Computed values

β-Ga2O3 in C2/m, interstitial Zn, charge +2; PBEsol; d$_{NN}$(Zn–O) 1.84 Å; radial force constant of the shortest Zn–O pair 14.0 eV/Å²; 2nd to 3rd shortest Zn–O interatomic distance 1.92 Å; bond-stretching force constant between zinc and each of its 2nd to 3rd closest oxygen atoms 8.4 eV/Å²; 4th shortest Zn–O interatomic distance 2.21 Å; spring constant along the line from zinc to the 4th closest oxygen atom 1.1 eV/Å²